formula, case, functional, remark, "Ir 4f7/2 BE (vs. E_F, one-point calibration to experiment) [eV]", iridium 4f7/2 core-electron binding energy shift (ΔCEBE) from the same level in the substrate [eV], initial-state Ir 4f7/2 chemical shift referenced to the substrate signal [eV], final-state term of ΔE_B(Ir 4f7/2) relative to the substrate peak [eV]
clean Ir(111) surface, "surface Ir atom (bonded to H and 9 Ir, and to C and B of the adsorbate; 0.1 Å above the adsorbate-free surface's top heavy atom; one of 3 alike) beside intact adsorbed BMe3, adsorbed at a surface density of 0.98 × 10¹⁴ per cm²", r²SCAN ΔSCF on r²SCAN+rVV10 geometries, "its lab check passed, but had no case like this; at best metastable, as a reacted form is lower", 60.64, -0.17, -0.24, 0.07